Computed values

Formula & Symmetry & Case & Method & Remark & Result \\
\hline
Ba$_4$Zn$_4$P$_2$BiSbO$_2$ & P1, #1 & - & PBEsol & doubtful: it relaxed to a cell whose proportions differ from the given one's by over 8% & formation energy -1.13 eV/atom \\
Rb$_2$TiBr$_4$I$_2$ & C2/m, #12 & (010) facet, 7.5 Å slab & HSE06 & - & computed band gap E$_g$ 2.50 eV \\
La$_3$PtCu & C2/m, #12 & (010) facet, 8.1 Å slab & r2SCAN & - & E$_{vac}$ − E$_F$ 2.88 eV \\
PdNi$_7$ & Fm$\bar{3}$m, #225 & - & PBEsol & - & average DOS within approximately ±0.4 eV of the Fermi level 1.514 states/eV per atom; spin polarization near E$_F$ -63.55 %; largest local spin magnetic moment μ$_{spin}$ 0.720 μB \\